Calculated properties

Ta<sub>16</sub>S<sub>31</sub> (R3m)
functional: DFT (r2SCAN)
average volume per atom: 21 A^3/atom

ZrHf<sub>12</sub>N<sub>7</sub> (R-3)
functional: DFT (r2SCAN)
bulk modulus B<sub>0</sub>: 187 GPa